Within DFT-PBEsol, a sheet of BrClIn2 (+3% in-plane biaxial strain) is found to have an electron effective mass m* of 0.30 m_0. CdMg2S4Zn (space group P3m1, No. 156) (in the Mg2CdZnSe4 lattice) was studied in DFT (r2SCAN), where its electron effective mass m* equals 0.22 m_0. CrMo3O12 (space group Pm) (-1% uniaxial strain along [010]) was studied in rVV10 (remark: doubtful: the k-points may have missed a band edge, or a crossing of bands), where its electron effective mass m* equals 1.77 m_0. AuCl4Ga (space group C2/m, No. 12) was studied in PBEsol+D3, where its electron effective mass m* equals 0.53 m_0. rutile GeO2 (under +1.5% shear between [110] and [001]) was studied in DFT (LDA), where its electron effective mass m* equals 0.26 m_0. Within DFT (LDA), Ge4S2SeTe (space group Pm) (remark: doubtful) is found to have an electron effective mass m* of 0.29 m_0. Within GFN1-xTB (tight binding), C6GeSi5 (space group P31m, No. 157) (+1% (10-10) biaxial strain) is found to have an electron effective mass m* of 0.52 m_0. hexagonal diamond (C) (-1% (0001) biaxial strain) was studied in DFT-PBEsol, where its electron effective mass m* equals 0.37 m_0. As measured, unstrained C (diamond, Fd-3m) has an electron mass of 0.386 m_e (single crystal, conductivity, time-resolved cyclotron resonance). Within revPBE, Cd4HgTe5 (space group R3m) (remark: doubtful: the gap is so narrow that the bands may be inverted) is found to have an electron effective mass m* of 0.03 m_0. NbO4Sc (space group Cmmm, No. 65) (in the YNbO4 lattice) was studied in mBJ, where its electron effective mass m* equals 1.05 m_0. Within DFT-PBEsol, Ag2NbO6Ta (space group R-3, No. 148) is found to have an electron effective mass m* of 0.45 m_0. Within DFT (r2SCAN), CsLuO6Zr2 (space group Amm2, No. 38) (at a pressure of 1.5 GPa) is found to have an electron effective mass m* of 1.19 m_0.